{"formula": "pristine tungsten (110) substrate", "case": "surface W atom (bonded to 10 W, and to Cl and Ti of the adsorbate; 0.1 Å above the adsorbate-free surface's top heavy atom; one of 2 alike) beside the adsorbed product of the step TiCl3* → TiCl2* + Cl* (earlier: TiCl4 dissociates at its bond to Cl), at a coverage of 0.88/nm²", "xc": "r2SCAN+rVV10", "remark": "the product may have lower forms", "shortest bond length W-W [Å]": 2.70, "longest bond length W-W [Å]": 3.21, "bond length W-Cl (to the adsorbate) [Å]": 2.57, "bond length W-Ti (to the adsorbate) [Å]": 2.96}